DFT results

formula & space group & case & theory & electron effective mass [m_0] \\
\hline
Ag$_{7}$Zr$_{6}$F$_{31}$ & R$\bar{3}$ & +1% [11$\bar{2}$0] uniaxial strain, lateral dimensions fixed & r2SCAN+rVV10+SOC & 0.72 \\